Simulation summary

Eu₂Tl₂In in Pbam
functional: PBE+U
ΔE_f: -0.33 eV atom⁻¹

tantalum monoarsenide in P6₃mc
functional: GGA-PBE
ΔE_f: 0.20 eV atom⁻¹

Pb2CdI6 in P3m1
functional: GGA-PBEsol
remark: doubtful: it includes the strain energy of another functional's geometry
ΔE_f: -0.80 eV atom⁻¹

NbMoS₂Se₂ in R3m
functional: rev-vdW-DF2
ΔE_f: -0.92 eV atom⁻¹

In₂AlSb₃ in Cm, Cm-ordered, unlike-pair fraction 44%
functional: rev-vdW-DF2
ΔE_f: -0.10 eV atom⁻¹

ScAg₄ in I4/m
functional: GGA-PBEsol
ΔE_f: -0.23 eV atom⁻¹

MnFePtNi in Pmm2
functional: GGA-PBE
remark: doubtful
ΔE_f: -0.14 eV atom⁻¹

LaTaN2O in Fmmm
functional: GGA-PBE
ΔE_f: -1.95 eV atom⁻¹